- gaseous Ti(NEt2), name: (diethylamido)titanium: ωB97M-V//ωB97X-D3(BJ) (remark: a ground state's spin is unsure; not a one-electron transition, so may not be a spectrum's first strong band) Ti 4s component of the MO emptied upon vertical ionization 59 %, Ti 3d component of the MO emptied upon vertical ionization 32 %, ionized-orbital character not attributable to occupied free-atom shells (vertical ionization) 7 %, root-mean-square radius of the orbital emptied on vertical ionisation 1.8 Å
- gaseous TiO, name: titanium monoxide: ωB97M-V//ωB97X-D3(BJ) Ti 4s component of the MO emptied upon vertical ionization 83 %, Ti 3d component of the MO emptied upon vertical ionization 6 %, ionized-orbital character not attributable to occupied free-atom shells (vertical ionization) 8 %, root-mean-square radius of the orbital emptied on vertical ionisation 1.9 Å
- gaseous TiF, name: titanium monofluoride: ωB97M-V//ωB97X-D3(BJ) Ti 4s component of the MO emptied upon vertical ionization 83 %, Ti 3d component of the MO emptied upon vertical ionization 10 %, ionized-orbital character not attributable to occupied free-atom shells (vertical ionization) 7 %, root-mean-square radius of the orbital emptied on vertical ionisation 1.9 Å